Computed values

We ran SevenNet-0 (machine-learned potential) on cubic perovskite HfSrO3 and found that its K0 is 168 GPa. When PtCuNi in F-43m is calculated with DFT-PBEsol, the heat of formation is 0.44 eV/atom. When BaScInSi2 in Cmmm (-1.2% biaxial strain in the (001) plane) is calculated with DFT-PBE, the calculated Eg is 0.00 eV. We ran DFT-PBE on YAl3N4 in Cmmm (+3% biaxial strain in the (001) plane, other dimensions held) (remark: without LO-TO splitting) and found that its highest optical phonon frequency at Γ is 670 cm^-1. When AlGaSc2O6 in R3, #146 (shear strain of +2.25% between the [0001] and [1-100] directions) is calculated with DFT-PBE (remark: doubtful), the electron effective mass m* is 2.35 m_0. When PtIr7 in Cmmm, #65 (under biaxial strain of +1.2% in the (010) plane) is calculated with PET-OMAD-S (machine-learned potential), the mean atomic volume is 14.4 Å^3/atom. We ran DFT (r2SCAN) on HfRhGe in P-62m (-1% biaxial strain in the (0001) plane) (remark: doubtful) and found that its strain-induced change in total energy is 2.309 meV/atom. When VSiC2 in P63mc, #186 is calculated with PET-OMat-S (machine-learned potential), the c44 is 50.61 GPa.